Crystal; Symmetry; Method; Magnetic moment [μB/atom]
Ni₈PdPt₃Ir₄O₃₂; #47; r2SCAN; 0.01
KNaAgSbS4; I-4; r2SCAN+rVV10; 0.00